transition-state theory on rev-vdW-DF2//r²SCAN+rVV10 (no better than guessing on published processes) gives the initial uptake of tetrakis(tert-butoxo)hafnium after the inhibitor acetic acid (100 Pa; a layer with a one-molecule gap in each cell wherever it stays) on bare Cu(111) versus amorphous SiO2 with 4.1 OH per nm² (precursor at 10 Pa) (remark: this method missed its lab check on sticking probabilities; first steps on ideal surfaces, not a film's selectivity; one patch of a glass that a learned potential made; the slab has a lower form; this approach missed its lab check on selectivity; uptake on Cu(111) is rough; uptake on SiO2 may be too high) a log10 of the uptake selectivity for Cu(111) over SiO2 (ratio of rates) at 150 °C of -21.9.